Calculated properties

compound & space group & system & functional & remark & result \\
\hline
tetragonal ordered Zn0.2Cd0.8S & I-4 & - & PBEsol+D3 & - & median of the energy distribution of optical transitions 5.390 eV \\
rhombohedral Cu2Ta3TiV6 & R3m & - & r2SCAN+SOC & - & theoretical electronic band gap 0.00 eV \\
CaGe2O5 & P-1 & Ir substituting for Ge (site 3 of 3), 1 in 8 & GGA-PBEsol & - & M_tot per cell 1 μ_B; largest local spin magnetic moment μ_spin 0.404 μ_B \\
tetragonal Al4CuMo & P4/mmm & (101) face, film 13.5 angstroms in thickness & r2SCAN+SOC & doubtful: the cells may differ in a second way, such as a distortion that only some of them made, so their differences needn't come from the stated change & workfunction 4.18 eV \\
Ca2CoTeO6 & P21/c & In substituting for Ca, 1 in 8 & optPBE-vdW & doubtful: it includes the strain energy of another functional's geometry & energy of substitution 4.58 eV \\
tetragonal Al4Ga3La2Zn & P-4m2 & substitutional Si on the Ga site (SiGa) (5-fold site), 1-in-12 replacement & GGA-PBEsol & - & D(E) averaged from about 0.4 eV below to about 0.4 eV above E_F 0.422 states/eV per atom \\
tetragonal CoNi4 & I4/m & (110) face, film 3.9 angstroms in thickness & r²SCAN & - & mean NN distance 2.351 angstrom; film thickness t from the outermost nuclear positions 2.920 angstrom; shortest interatomic distance d_min 2.340 angstrom \\
Pt2PdB & Cmcm & - & GGA-PBEsol & - & softest optical mode frequency at q = 0 (negative if unstable) 55.87 cm⁻¹ \\
L12 GeNi3 & - & substitutional In on the Ge site (InGe), 1-in-8 replacement & r²SCAN & - & energy of substitution 1.01 eV \\
monoclinic Ge2NiPd & P21/m & (010) face, film 3.5 angstroms in thickness & GGA-PBEsol & - & D(E) averaged from about 0.2 eV below to about 0.2 eV above E_F 0.611 states/eV per atom \\
Ag2Co2Cu & - & (001)-oriented slab, about 11 Å thick, orientation given in the ordered crystal's axes, with ruthenium in place of the outermost silver & GGA-PBEsol & - & net spin moment 0.71 μ_B/atom \\
trigonal Br6CrMgRb & P312 & (11-20) face, film 13.3 angstroms in thickness & GGA-PBEsol & - & net spin moment 0.33 μ_B/atom \\
cubic AlCoMn2 & F-43m & - & HSE & doubtful: the moment doesn't fit the electron count, so bands are partly filled on this k-mesh & theoretical energy of the lowest unoccupied state relative to the highest occupied state 0.000 eV; largest local spin magnetic moment μ_spin 3.819 μ_B \\
Y3Zn2Si4 & C2/m & (010) surface, 8.1 Å film & r2SCAN+D3(BJ) & - & workfunction 4.09 eV \\
tetragonal Co2Ni3Pt2 & I4/mmm & (101) face, film 7.8 angstroms in thickness & GGA-PBEsol & - & net spin moment 0.88 μ_B/atom \\
Ti2CrRh2CoAl2 & P-4m2 & Ru substituting for Rh (site 1 of 2), 1 in 8 & r²SCAN & doubtful: the average over energy may be far from the value at the Fermi level itself, and can even change the other way & spin polarisation of the electronic states near the Fermi level -14.79 % \\
orthorhombic ordered PbS0.6Se0.2Te0.2 & Imm2 & (100) face, film 8.5 angstroms in thickness & r²SCAN & - & ionization potential 4.35 eV \\
orthorhombic cobalt tellurite & Pnma & (001) face, film 7.9 angstroms in thickness & HSE & not the ground state & surface energy per unit area 0.52 J m-2 \\
Nb5WC3N3 & P3m1 & B substituting for N (site 2 of 3), 1 in 12 & mBEEF & doubtful: it includes the strain energy of another functional's geometry & energy of substitution 2.26 eV \\
orthorhombic dicobalt silicide & Pnma & substitutional Cu on the Si site (CuSi), 1-in-8 replacement & r²SCAN & - & D(E) averaged from about 0.4 eV below to about 0.4 eV above E_F 0.749 states/eV per atom; spin polarisation of the electronic states near the Fermi level -46.24 %; M_tot per cell 15.28 μ_B; largest local spin magnetic moment μ_spin 1.430 μ_B \\
hexagonal CuGe2Mg3Y3 & P-62m & - & GGA-PBEsol & doubtful & D(E) averaged from about 0.2 eV below to about 0.2 eV above E_F 0.287 states/eV per atom \\
RaCoN3 & C2/m & (010) surface, 4.5 Å film & GGA-PBEsol & - & theoretical electronic band gap 0.20 eV \\
tetragonal cadmium sulphide & P42/mnm & (101) face, film 10.7 angstroms in thickness & GGA-PBEsol & - & surface energy per unit area 0.43 J m-2 \\
orthorhombic AlCuNi & Cmcm & (010) face, film 11.7 angstroms in thickness & DFT-LDA & doubtful: it includes the strain energy of another functional's geometry & surface energy per unit area 2.25 J m-2 \\